At the harmonic transition-state theory on r2SCAN+rVV10//rev-vdW-DF2 level, the reaction CH3N(CH)CH3* → N(CH3)2* + CH* on Al/Cu-terminated θ-CuAl2(101) (remark: the same calculation in rev-vdW-DF2 missed its lab check on barriers) shows a log₁₀ of the forward rate constant k$_{f}$ (s⁻¹) at 200 °C of 5.0, a log₁₀ of the forward rate constant k$_{f}$ (s⁻¹) at 300 °C of 6.6, a log₁₀ of the forward rate constant k$_{f}$ (s⁻¹) at 400 °C of 7.7 and a 300 °C reverse rate constant per site at unit coverages, log10(k/s⁻¹) of 0.0.
At the rev-vdW-DF2 level, the band of the bend of GeH bonded to three Si (2 modes per cell) at the reacting site after the step H2O(g) → OH* + H* (at the two atoms of one dimer (bare Si and bare Ge)) on otherwise H-covered Si(001)-2×1 (2.4 nm² cell) (remark: not checked against measurements; the product may have lower forms) shows an IR band intensity per simulation cell (electric field along the surface normal) of 0.6 km/mol.
According to r²SCAN, MoSi2 [P6222] (C40 structure, in shear on (0001) along [-12-10], other stresses relaxed) (remark: treated as a metal, though r2SCAN gives it a small gap) has a strain along the plane normal under 24.5% shear of 5.4 %.
According to PBEsol on HSE06 geometries, lithium incorporated on the gallium sublattice adjacent to fluorine incorporated on the oxygen sublattice in beta-gallium oxide [C2/m] (charge +1, spin 1, on the Ga site with 4 O at a mean 1.84 Å and the O site with 3 Ga at a mean 1.91 Å, about Cs symmetry, nucleus: Ga with 4 O at 1.82 to 1.89 Å, 1.89 Å from the atom with the most spin, mean of 2 alike) (remark: the isotropic part lacks core polarization) has a Fermi contact term for ⁶⁹Ga of -35.7 MHz and a dipolar hyperfine coupling T(⁶⁹Ga) (A∥ = A$_{iso}$ + 2T) of 0.71 MHz.